Calculated properties

compound & case & method & remark & result \\
\hline
amorphous Ga2O3 & O atom (bonded to 3 Ga; 2.51 Å from the defect) at an O vacancy holding two H (charge 0; as two H on metals; the missing O was bonded to 3 Ga; nearest metals Ga at 1.6 Å, Ga at 1.8 Å, Ga at 2.7 Å, Ga at 2.8 Å and Ga at 3.4 Å) & DFT-r2SCAN & such values missed their lab check; a learned potential made the glass & C_Q(¹⁷O) 4.50 MHz; η_Q 0.65 \\
amorphous InGaZnO4 quenched at 270 K/ps & O atom (bonded to 3 Ga; 2.77 Å from the defect) at an O vacancy (charge +2; the missing O was bonded to 1 In and 2 Ga; nearest metals Ga at 2.1 Å, In at 2.2 Å, Ga at 2.4 Å, Zn at 3.0 Å and Ga at 3.0 Å) & LAK on r2SCAN geometries & such values missed their lab check; a learned potential made the glass; includes a lasting rearrangement of the glass & C_Q(¹⁷O) 6.28 MHz \\
a-InGaO (In:Ga = 2:1) & O atom (bonded to 3 In and 1 Ga; 2.60 Å from the defect) at an O vacancy holding two H (charge +2; as one H on metal and a hydroxyl; the missing O was bonded to 3 In and 1 Ga; nearest metals In at 2.1 Å, Ga at 2.1 Å, In at 2.4 Å, In at 2.6 Å and In at 3.3 Å) & DFT-r2SCAN & such values missed their lab check; a learned potential made the glass & C_Q(¹⁷O) -3.13 MHz; η_Q 0.64 \\
amorphous In-Ga-Zn oxide (In:Ga:Zn = 3:1:2) & O atom (bonded to 2 In and 1 Zn; 3.13 Å from the defect) at an O vacancy (charge 0; the missing O was bonded to 2 In, 1 Ga and 1 Zn; nearest metals Ga at 1.5 Å, In at 1.9 Å, Zn at 2.0 Å, In at 2.6 Å and Ga at 3.0 Å) & LAK on r2SCAN geometries & such values missed their lab check; a learned potential made the glass & C_Q(¹⁷O) 3.53 MHz \\
amorphous Ga-Zn oxide (Ga:Zn = 1:5) & O atom (bonded to 1 Ga and 2 Zn; 3.12 Å from the defect) at interstitial H (charge -1; as a hydroxyl; nearest metals Zn at 2.5 Å, Zn at 2.6 Å, Zn at 2.7 Å, Zn at 3.0 Å and Zn at 3.0 Å) & HSE06 on r2SCAN geometries & such values missed their lab check; a learned potential made the glass; it may ionize in a larger cell; metals trap two of the electrons, and in HSE06 such forms are almost never as stable as charge +1 & C_Q(¹⁷O) 4.15 MHz \\
amorphous InGaZnO_x (In/Ga/Zn molar ratio 4/2/3) & O atom (bonded to 1 In and 3 Zn; 3.82 Å from the defect) at an O vacancy holding two H (charge +2; as one H on metal and a hydroxyl; the missing O was bonded to 1 In, 1 Ga and 2 Zn; nearest metals Ga at 1.8 Å, Zn at 2.1 Å, In at 2.5 Å, Zn at 2.9 Å and Zn at 3.5 Å) & HSE06 on r2SCAN geometries & such values missed their lab check; a learned potential made the glass & C_Q(¹⁷O) -1.36 MHz \\
amorphous InGaZnO_x (In/Ga/Zn molar ratio 2/1/1) & O atom (bonded to 1 In, 1 Ga and 2 Zn; 3.67 Å from the defect) at an O vacancy holding one H (charge -1; as H on metal; the missing O was bonded to 1 Ga and 2 Zn; nearest metals Zn at 1.6 Å, Ga at 1.6 Å, Zn at 2.2 Å, Zn at 2.6 Å and In at 3.3 Å) & LAK on r2SCAN geometries & such values missed their lab check; a learned potential made the glass; the structure isn't a minimum in HSE06; it may ionize in a larger cell; metals trap two of the electrons, and in HSE06 such forms are almost never as stable as charge +1 & C_Q(¹⁷O) -3.40 MHz \\
a-InZnO (In:Zn = 2:1) & O atom (neighbours In at 2.05 Å (which has 4 O), In at 2.16 Å (6 O), In at 2.38 Å (6 O), In at 2.41 Å (6 O); 1.82 Å from the defect) at an O vacancy (charge +2; the missing O was bonded to 3 In; nearest metals In at 2.2 Å, In at 2.4 Å, In at 2.6 Å, In at 3.2 Å and Zn at 3.3 Å) & DFT-r2SCAN & such values missed their lab check; a learned potential made the glass; the sign means little, as η is near 1 & C_Q(¹⁷O) 2.45 MHz; η_Q 0.89 \\
amorphous InGaZnO_x (In/Ga/Zn molar ratio 5/1/3) & O atom (bonded to 3 In and 1 Zn; 3.14 Å from the defect) at interstitial H (charge -1; as H on metal; nearest metals In at 1.8 Å, In at 2.3 Å, In at 2.4 Å, Zn at 2.7 Å and In at 3.4 Å) & HSE06 on r2SCAN geometries & such values missed their lab check; a learned potential made the glass; usually not the lowest form at this charge; includes a lasting rearrangement of the glass & C_Q(¹⁷O) 1.45 MHz \\
amorphous In2O3 & O atom (bonded to 4 In; 3.00 Å from the defect) at interstitial H (charge -1; as H on metal; nearest metals In at 1.9 Å, In at 2.0 Å, In at 2.8 Å, In at 2.8 Å and In at 3.1 Å) & LAK on r2SCAN geometries & such values missed their lab check; a learned potential made the glass; usually not the lowest form at this charge; includes a lasting rearrangement of the glass & C_Q(¹⁷O) -2.65 MHz \\
amorphous In-Ga-Zn oxide (In:Ga:Zn = 1:3:6) & O atom (bonded to 1 In, 1 Ga and 2 Zn at 1.87 to 2.47 Å), defect-free, quenched sample 1 & r2SCAN with semicore states & such values missed their lab check; a learned potential made the glass; the sign means little, as η is near 1 & C_Q(¹⁷O) 2.99 MHz \\
amorphous Ga-Zn oxide (Ga:Zn = 1:2) & O atom (bonded to 1 Ga and 3 Zn; 3.21 Å from the defect) at interstitial H (charge -1; as a hydroxyl; nearest metals Ga at 2.3 Å, Zn at 2.4 Å, Ga at 2.7 Å, Ga at 2.8 Å and Zn at 2.9 Å) & DFT-r2SCAN & such values missed their lab check; a learned potential made the glass; metals trap two of the electrons, and in HSE06 such forms are almost never as stable as charge +1 & C_Q(¹⁷O) 2.92 MHz; η_Q 0.46 \\
amorphous In-Ga-Zn oxide (In:Ga:Zn = 1:1:2) & O atom (bonded to 1 In, 1 Ga and 2 Zn; 2.92 Å from the defect) at an O vacancy (charge +2; the missing O was bonded to 1 Ga and 2 Zn; nearest metals Zn at 1.9 Å, Zn at 2.1 Å, Ga at 2.6 Å, Ga at 3.1 Å and Zn at 3.2 Å) & DFT-r2SCAN & such values missed their lab check; a learned potential made the glass & C_Q(¹⁷O) -3.72 MHz; η_Q 0.88 \\
a-InGaO (In:Ga = 1:5) & O atom (bonded to 1 In and 2 Ga; 3.09 Å from the defect) at an O vacancy holding one H (charge +1; as H on metal; the missing O was bonded to 3 Ga; nearest metals Ga at 2.0 Å, Ga at 2.2 Å, Ga at 2.7 Å, Ga at 3.0 Å and Ga at 3.3 Å) & DFT-r2SCAN & such values missed their lab check; a learned potential made the glass; includes a lasting rearrangement of the glass & C_Q(¹⁷O) 3.90 MHz; η_Q 0.89 \\
amorphous InGaZnO_x (In/Ga/Zn molar ratio 1/1/4) & O atom (bonded to 2 In, 1 Ga and 1 Zn; 3.06 Å from the defect) at interstitial H (charge -1; as H on metal; nearest metals Zn at 1.6 Å, Zn at 1.8 Å, In at 2.9 Å, Zn at 3.0 Å and In at 3.3 Å) & HSE06 on r2SCAN geometries & such values missed their lab check; a learned potential made the glass; usually not the lowest form at this charge & C_Q(¹⁷O) -2.76 MHz \\
amorphous InGaZnO_x (In/Ga/Zn molar ratio 4/1/1) & O atom (bonded to 2 In and 1 Zn; 3.77 Å from the defect) at interstitial H (charge -1; as a hydroxyl; nearest metals In at 2.4 Å, In at 2.4 Å, In at 2.5 Å, In at 2.9 Å and Ga at 3.0 Å) & DFT-r2SCAN & such values missed their lab check; a learned potential made the glass; metals trap two of the electrons, and in HSE06 such forms are almost never as stable as charge +1; includes a lasting rearrangement of the glass & C_Q(¹⁷O) 4.96 MHz; η_Q 0.48 \\